{"formula": "A15 Mo3Sn", "sg": "Pm-3n", "xc": "DFT-LDA", "average DOS within approximately ±0.4 eV of the Fermi level [states/eV per atom]": 0.563}
{"formula": "Ag2TiF6", "sg": "P-31m", "xc": "WC", "calculated VBM–CBM gap [eV]": 2.4}
{"formula": "PtMnTe4", "sg": "P2/m", "xc": "rVV10", "remark": "not the ground state", "bulk modulus K [GPa]": 41}
{"formula": "Mg3Cd3SeTe5", "sg": "P3m1", "xc": "PET-MAD-S 1.6 (machine-learned potential)", "G_VRH [GPa]": 10.72, "Hill Young's modulus EH [GPa]": 29.38, "stiffness matrix element C11 [GPa]": 52.26, "stiffness matrix element C12 [GPa]": 31.53, "stiffness matrix element C13 [GPa]": 27.37, "stiffness matrix element C33 [GPa]": 63.29}
{"formula": "FrYTe2", "sg": "P6_3/mmc", "xc": "r2SCAN meta-GGA", "low-frequency dielectric constant": 12}
{"formula": "BaScAuTe3", "sg": "P2_1/m", "xc": "PET-OMAD-S (machine-learned potential)", "bulk modulus K [GPa]": 40}
{"formula": "Li2TlAs", "sg": "Fm-3m", "xc": "MACE-MPA-0 (machine-learned potential)", "average volume per atom [Å^3/atom]": 19}
{"formula": "Cd2Hg2ZnS5", "sg": "I-4m2", "xc": "rVV10", "calculated VBM–CBM gap [eV]": 0.3}
{"formula": "BaHfAs2O8", "sg": "P-3", "xc": "MACE-MPA-0+D3(BJ) (machine-learned potential)", "ΔEf [eV per atom]": -2.4}
{"formula": "Sr2CuZn", "sg": "R3m", "case": "uniaxially strained by +3.6% along [11-20], zero transverse strain", "xc": "r2SCAN meta-GGA", "⟨dNN⟩ [angstrom]": 2.875, "shortest bond length from Zn to its first coordination sphere [angstrom]": 2.528, "maximum first-shell bond length around zinc [angstrom]": 2.576}
{"formula": "YV2Ge2", "sg": "I4/mmm", "xc": "HSE06 hybrid DFT", "average volume per atom [Å^3/atom]": 17}
{"formula": "Lu2ZrN3", "sg": "P-3m1", "case": "on the lattice of Y2ZrN3", "xc": "r2SCAN meta-GGA", "ρ(300 K) [uOhm cm]": 30}
{"formula": "MgHgZn2S4", "sg": "R3m", "xc": "r2SCAN meta-GGA", "min. optical phonon freq. at Γ (imag. as negative) [cm-1]": 29.31}
{"formula": "In2Ga2SSe3", "sg": "Pm", "xc": "HSE06+D3(BJ)", "electron effective mass m* [m0]": 0.18}
{"formula": "ZrPd2Ga", "sg": "Fm-3m", "xc": "PET-OMat-S (machine-learned potential)", "remark": "without LO-TO splitting", "highest optical phonon frequency at Γ [cm-1]": 169}
{"formula": "ScGa3InN5", "sg": "Imm2", "xc": "SevenNet-0 (machine-learned potential)", "ΔEf [eV per atom]": -0.4}
{"formula": "Ca2Ir2AlSi", "sg": "P4mm", "xc": "DFT (PBEsol)", "ΔEf [eV per atom]": -0.7}
{"formula": "MnCo7", "sg": "Fm-3m", "xc": "PBEsol+DMFT", "largest screened d-shell local moment in the paramagnetic phase [μ_B]": 2.875, "largest equal-time local magnetic moment of any d shell [μ_B]": 3.230}
{"formula": "YSeO3F", "sg": "P2_1/m", "xc": "r2SCAN meta-GGA", "min. optical phonon freq. at Γ (imag. as negative) [cm-1]": 49.32, "orientationally averaged electronic relative permittivity εr,∞": 2.814, "static refractive index n(0) averaged over directions": 1.677}
{"formula": "Sc2O2S", "sg": "P-3m1", "case": "-4.5% uniaxial strain along [0001]", "xc": "HSE06 hybrid DFT", "calculated lowest direct bandgap [eV]": 4.088}
{"formula": "Na2YBiTe2Se2", "sg": "P2/m", "xc": "r²SCAN+D3(BJ)-ATM", "remark": "doubtful", "electron effective mass m* [m0]": 0.36}
{"formula": "KNa2TlBr2Cl2", "sg": "P2/m", "xc": "PBEsol+D3", "maximum zone-centre phonon frequency ω_max of the modelled cell [cm-1]": 206.3, "mixing enthalpy with respect to P2/m KNa2TlCl4 and P2/m KNa2TlBr4 [meV/atom]": 11.88}
{"formula": "In2PbBr6", "sg": "R3", "xc": "DFT (PBEsol)", "bulk modulus K [GPa]": 10}
{"formula": "Ca3InAsO3", "sg": "P6_3/mmc", "xc": "MACE-MPA-0 (machine-learned potential)", "ΔEf [eV per atom]": -1.8}
{"formula": "F", "sg": "P6_3/m", "case": "at 4 GPa", "xc": "CAM-B3LYP", "calculated lowest direct bandgap [eV]": 10.11}
{"formula": "VRuCo2", "sg": "P4/mmm", "xc": "PET-OMat-S (machine-learned potential)", "ΔEf [eV per atom]": -0.1}
{"formula": "Cs2Cd2OSe2", "sg": "C2/m", "xc": "HSE06 hybrid DFT", "lattice constant a [angstrom]": 13.43, "length of lattice vector b [angstrom]": 4.391, "cell parameter along the c axis [angstrom]": 8.348, "volumetric mass density [g/cm^3]": 5.246, "⟨dNN⟩ [angstrom]": 2.575, "β (conventional cell) [°]": 121.3}
{"formula": "As3PTe6", "sg": "Cm", "xc": "r²SCAN+D3(BJ)", "average volume per atom [Å^3/atom]": 29}
{"formula": "MgZn2S3", "sg": "P3m1", "case": "at 0.5 GPa", "xc": "HSE12", "calculated VBM–CBM gap [eV]": 4.0}
{"formula": "HgCd3STe3", "sg": "R3m", "xc": "HSE06 hybrid DFT", "electron effective mass m* [m0]": 0.08}
{"formula": "Ca3AlO", "sg": "Pm-3m", "xc": "PBEsol+D3(BJ)", "average DOS within approximately ±0.2 eV of the Fermi level [states/eV per atom]": 0.738}
{"formula": "VW2", "sg": "C2/m", "xc": "DFT-LDA", "average DOS within approximately ±0.2 eV of the Fermi level [states/eV per atom]": 0.517}